Task: estimate the DFT (r2SCAN) result for an ordered alloy with Y on 1 of 8 Ga sites in GaAs (F-43m) (neutral Ga7YAs8 cell of symmetry F-43m, in tension along [111], other stresses relaxed) (remark: on a k-mesh that may miss the band edges).
Answer: calculated bandgap between the highest occupied and lowest unoccupied states when strained 12.5% in tension (zero if the guest species contributes free carriers) 0.11 eV, calculated bandgap between the highest occupied and lowest unoccupied states when strained 13.8% in tension (zero if the guest species contributes free carriers) 0.19 eV and calculated bandgap between the highest occupied and lowest unoccupied states when strained 15% in tension (zero if the guest species contributes free carriers) 0.35 eV

Q: What does HSE06 on r2SCAN geometries give for GaN (P6$_{3}$mc, #186) (wurtzite structure, in shear on (11-22) along [11-2-3], other stresses relaxed) (remark: on a coarse k-mesh that may miss the band edges)?
A: The band gap at the r2SCAN maximum stress is 2.66 eV.

Task: estimate the DFT (r2SCAN) result for a free-standing 0.47 nm diameter [001] nanowire of RhSi (Pnma, #62) (8 atoms per repeat, as Rh4Si4) (remark: partly reconstructed from the ideal cut).
Answer: calculated band gap 0.29 eV

Q: What does hybrid DFT (HSE06) give for the (120) twin boundary in m-ZrO$_{2}$ (remark: from thin grains and few k-points, so it can be tenths of an eV off)?
A: The calculated band gap is 5.25 eV, the highest filled level measured from the bulk valence band maximum is 0.08 eV and the lowest unoccupied level with respect to the bulk conduction band bottom is 0.10 eV.